Calculations on B2Rh5Sc3 (P4/mbm, No. 127) (after r2SCAN structural relaxation) with r²SCAN + SOC + Boltzmann transport with a constant mean free path (remark: not checked against measurements) yield a transverse orbital magnetoresistance Δρ/ρ at Bλ = 100 T nm (averaged over three axes) of 3.8 %, a transverse orbital magnetoresistance Δρ/ρ at Bλ = 1000 T nm (averaged over three axes) of 87 %, an orbital Δρ/ρ (B ∥ I, three-axis average, Bℓ = 100 T nm) of 1.6 % and an orbital Δρ/ρ (B ∥ I, three-axis average, Bℓ = 1000 T nm) of 27 %.
Calculations on beta-AlLi (Fd-3m, No. 227) (after r2SCAN structural relaxation) with LAK + Boltzmann transport with a constant mean free path (remark: not checked against measurements) yield a transverse orbital magnetoresistance Δρ/ρ at Bλ = 100 T nm (averaged over three axes) of 5.0 %, a transverse orbital magnetoresistance Δρ/ρ at Bλ = 1000 T nm (averaged over three axes) of 160 %, an orbital Δρ/ρ (B ∥ I, three-axis average, Bℓ = 100 T nm) of 2.3 % and an orbital Δρ/ρ (B ∥ I, three-axis average, Bℓ = 1000 T nm) of 46 %.
Calculations on NiSc (Pm-3m, No. 221) (after r2SCAN structural relaxation) with r²SCAN + Boltzmann transport with a constant mean free path (remark: not checked against measurements) yield a transverse orbital magnetoresistance Δρ/ρ at Bλ = 100 T nm (averaged over three axes) of 0.44 %, a transverse orbital magnetoresistance Δρ/ρ at Bλ = 1000 T nm (averaged over three axes) of 13 %, an orbital Δρ/ρ (B ∥ I, three-axis average, Bℓ = 100 T nm) of 0.32 % and an orbital Δρ/ρ (B ∥ I, three-axis average, Bℓ = 1000 T nm) of 8.5 %.
Calculations on LuTe3 (Cmcm) (r2SCAN structure, axes a < c < b) with r²SCAN + SOC + Boltzmann transport with a constant mean free path (remark: not checked against measurements; without dispersion, so weakly bound layers or chains may lie too far apart) yield a transverse orbital magnetoresistance Δρ/ρ at Bλ = 100 T nm (averaged over three axes) of 1.1 %, a transverse orbital magnetoresistance Δρ/ρ at Bλ = 1000 T nm (averaged over three axes) of 71 %, an orbital Δρ/ρ (B ∥ I, three-axis average, Bℓ = 100 T nm) of 0.54 % and an orbital Δρ/ρ (B ∥ I, three-axis average, Bℓ = 1000 T nm) of 10 %.
Calculations on CaIn (Pm-3m) (r2SCAN structure) with LAK + Boltzmann transport with a constant mean free path (remark: not checked against measurements; the lattice has imaginary phonons at 295 K in one or more functionals) yield a transverse orbital magnetoresistance Δρ/ρ at Bλ = 100 T nm (averaged over three axes) of 1.2 %, a transverse orbital magnetoresistance Δρ/ρ at Bλ = 1000 T nm (averaged over three axes) of 26 %, an orbital Δρ/ρ (B ∥ I, three-axis average, Bℓ = 100 T nm) of 0.096 % and an orbital Δρ/ρ (B ∥ I, three-axis average, Bℓ = 1000 T nm) of 1.5 %.
Calculations on B2Co3Zr (P6/mmm, No. 191) (after r2SCAN structural relaxation) with r²SCAN + Boltzmann transport with a constant mean free path (remark: not checked against measurements; the lattice has imaginary phonons at 295 K in one or more functionals) yield a transverse orbital magnetoresistance Δρ/ρ at Bλ = 100 T nm (averaged over three axes) of 1.7 %, a transverse orbital magnetoresistance Δρ/ρ at Bλ = 1000 T nm (averaged over three axes) of 42 %, an orbital Δρ/ρ (B ∥ I, three-axis average, Bℓ = 100 T nm) of 1.0 % and an orbital Δρ/ρ (B ∥ I, three-axis average, Bℓ = 1000 T nm) of 19 %.
With HSE06 + Boltzmann transport with a constant mean free path, we obtain for BaCd11 (I41/amd, No. 141) (after r2SCAN structural relaxation) (remark: not checked against measurements) a transverse orbital magnetoresistance Δρ/ρ at Bλ = 100 T nm (averaged over three axes) of 4.4 %, a transverse orbital magnetoresistance Δρ/ρ at Bλ = 1000 T nm (averaged over three axes) of 73 %, an orbital Δρ/ρ (B ∥ I, three-axis average, Bℓ = 100 T nm) of 2.3 % and an orbital Δρ/ρ (B ∥ I, three-axis average, Bℓ = 1000 T nm) of 24 %.
With r²SCAN + SOC + Boltzmann transport with a constant mean free path, we obtain for InLa2Ni2 (P4/mbm, No. 127) (after r2SCAN structural relaxation) (remark: not checked against measurements) a transverse orbital magnetoresistance Δρ/ρ at Bλ = 100 T nm (averaged over three axes) of 4.2 %, a transverse orbital magnetoresistance Δρ/ρ at Bλ = 1000 T nm (averaged over three axes) of 82 %, an orbital Δρ/ρ (B ∥ I, three-axis average, Bℓ = 100 T nm) of 1.4 % and an orbital Δρ/ρ (B ∥ I, three-axis average, Bℓ = 1000 T nm) of 20 %.
With PBEsol + Boltzmann transport with a constant mean free path, we obtain for LuZnSn2 (P4/nmm) (r2SCAN structure) (remark: not checked against measurements) a transverse orbital magnetoresistance Δρ/ρ at Bλ = 100 T nm (averaged over three axes) of 3.2 %, a transverse orbital magnetoresistance Δρ/ρ at Bλ = 1000 T nm (averaged over three axes) of 74 %, an orbital Δρ/ρ (B ∥ I, three-axis average, Bℓ = 100 T nm) of 1.9 % and an orbital Δρ/ρ (B ∥ I, three-axis average, Bℓ = 1000 T nm) of 37 %.
Calculations on NbPRh (Pnma, No. 62) (r2SCAN-optimized geometry with lattice parameters b < a < c) with r²SCAN + Boltzmann transport with a constant mean free path (remark: not checked against measurements) yield a transverse orbital magnetoresistance Δρ/ρ at Bλ = 100 T nm (averaged over three axes) of 2.1 %, a transverse orbital magnetoresistance Δρ/ρ at Bλ = 1000 T nm (averaged over three axes) of 56 %, an orbital Δρ/ρ (B ∥ I, three-axis average, Bℓ = 100 T nm) of 1.5 % and an orbital Δρ/ρ (B ∥ I, three-axis average, Bℓ = 1000 T nm) of 31 %.
With r²SCAN + SOC + Boltzmann transport with a constant mean free path, we obtain for H2NaPd3 (Cmmm, No. 65) (r²SCAN geometry, c < a < b setting) (remark: not checked against measurements) a transverse orbital magnetoresistance Δρ/ρ at Bλ = 100 T nm (averaged over three axes) of 0.57 %, a transverse orbital magnetoresistance Δρ/ρ at Bλ = 1000 T nm (averaged over three axes) of 24 %, an orbital Δρ/ρ (B ∥ I, three-axis average, Bℓ = 100 T nm) of 0.29 % and an orbital Δρ/ρ (B ∥ I, three-axis average, Bℓ = 1000 T nm) of 9.6 %.
Calculations on Ga7Pt3 (Im-3m, No. 229) (after r2SCAN structural relaxation) with r²SCAN + Boltzmann transport with a constant mean free path (remark: not checked against measurements) yield a transverse orbital magnetoresistance Δρ/ρ at Bλ = 100 T nm (averaged over three axes) of 3.9 %, a transverse orbital magnetoresistance Δρ/ρ at Bλ = 1000 T nm (averaged over three axes) of 64 %, an orbital Δρ/ρ (B ∥ I, three-axis average, Bℓ = 100 T nm) of 2.3 % and an orbital Δρ/ρ (B ∥ I, three-axis average, Bℓ = 1000 T nm) of 35 %.